DFT results

| compound | space group | case | functional | ⟨ρλ⟩ (orientational average) [10⁻¹⁶ Ω m²] |
|---|---|---|---|---|
| Au1 Cu1 In1 | No. 216 | in the AuAgIn lattice | PBEsol | 9.216 |